Calculated properties

With PBEsol, we obtain for a 2D sheet of Pt4Se3S5 (remark: doubtful) an ionisation energy of 5.9 eV.

Calculations on the (100) surface of PdNiGe2 [Pmn21] (7.1 Å film) with PBEsol yield a density of states N(E) averaged over approximately E_F ± 0.2 eV of 0.456 states/eV per atom.

With PBEsol, we obtain for a Cu substitutional on Mg (Cu_{Mg}) (site 2 of 3) in monoclinic Mg3Zn5O8 [Pm] (1 in 6) an a-axis length of 7.666 angstrom, a lattice parameter b of 3.253 angstrom, a lattice constant c of 7.621 angstrom, an average distance from the dopant site to its 4 nearest neighbors of 1.986 angstrom and a relative change in volume per atom of -0.096 %.

With r2SCAN, we obtain for the (010) surface of orthorhombic YTaSi2 [Pmc21] (10.6 Å film) a theoretical energy band gap of 0.0 eV.

With PET-MAD-S 1.6 (machine-learned potential), we obtain for the (001) surface of rock-salt scandium monophosphide [Fm-3m] (10.5 Å film) a specific surface energy of 0.9 J/m^2.

With LAK, we obtain for a 2D sheet of rhombohedral Sc2Te3 (scandium sesquitelluride) [R-3m] (1 layer) an electron affinity χ of 4.6 eV.

Calculations on Cd3Mg2ZnS4Se2 [P3m1] with PBEsol yield a formation energy referenced to the P3m1 phases of Cd3Zn3S4Se2 and Cd3Mg3S4Se2 of -2.289 meV/atom.

With PBE, we obtain for a 2D sheet of monoclinic BiTaS4 [Cm] (3 layers) (remark: doubtful: the cells may differ in a second way, such as a distortion that only some of them made, so their differences needn't come from the stated change) a work function Φ of 6.1 eV.

With TPSS, we obtain for a neutral Sn-on-Si antisite (next to 4 Sn) in SnGeSi [P3m1] (24-atom cell, from the pure elements) (remark: doubtful: it includes the strain energy of another functional's geometry) an energy of formation of 0.3 eV.

Calculations on the (11-20) surface of PbCdSeTe [R3m] (8.7 Å film) with HSE06 yield a theoretical energy band gap of 2.3 eV.

With LDA, we obtain for neutral F in an interstitial position (F_{i}) in hexagonal SrAgAs [P63/mmc] (24-atom cell, from the pure elements) an energy of formation of -3.9 eV.

Calculations on orthorhombic Sc2InGaN4 [Pmm2] with PBEsol yield a mean atomic volume of 11 A^3/atom.

With r2SCAN+rVV10, we obtain for Bi substituting for Se (next to 1 Pt and 2 Sn) in SnPtSe4 [P2/m] (1 in 16) (remark: doubtful: it includes the strain energy of another functional's geometry) a substitutional energy of 1.3 eV.

Calculations on a 2D sheet of SnSeS with PET-MAD-S 1.6+D3(BJ) (machine-learned potential) (remark: doubtful: the cell and its end members may not have kept one structure) yield an enthalpy of mixing from the two-dimensional end members SnS2 and SnSe2 of the same structure type of 6.185 meV/atom.

Calculations on a neutral Mo monovacancy (V_{Mo}) in orthorhombic Nb3MoN4 [Pmm2] (32-atom cell, from the pure elements) with PBEsol yield an energy of formation of 1.4 eV.

Calculations on anti-NiAs-type niobium(III) nitride with PBEsol yield an a-axis length of 2.958 angstrom, a lattice constant c of 5.503 angstrom, a ρ of 8.517 g/cm³, an average nearest-neighbour interatomic distance of 2.193 angstrom and a separation of the closest pair of atoms of 2.193 angstrom. Experiment gives it a = 2.965, c = 5.535 Å (δ', hexagonal). Experiment gives NbN (hexagonal) a density of 8.43 g/cm³.